Calculated properties

crystal; case; functional; remark; result
H-terminated 4H-SiC(000-1) with bilayer steps; "band of the antisymmetric deformation of SiH3 bonded to Si (2 modes per cell) at the reacting site after the step SiH2(g) + H* → SiH3* (at a surface Si atom at a step's edge; with very narrow terraces), 2.6 nm² cell"; PBEsol; "not checked against measurements; the product may have lower forms"; IIR per cell (E ⊥ surface) 5.9 km/mol
Si(100)-(2×1), with one H on each dimer atom; "C atom (in C5H3F6O2; bonded to H, O and 2 C) of reacted hexafluoroacetylacetone (enol) (turned into C5H3F6O2 (with H from the slab, on Si)), coverage 0.85 per nm²"; r²SCAN+rVV10; other products may be lower; "length of the C–H bond 1.10 Å; length of the C–O bond 1.42 Å; shortest C–C bond 1.49 Å; max. C-C bond distance 1.53 Å; height above the topmost non-hydrogen atom of the adsorbate-free surface 2.1 Å"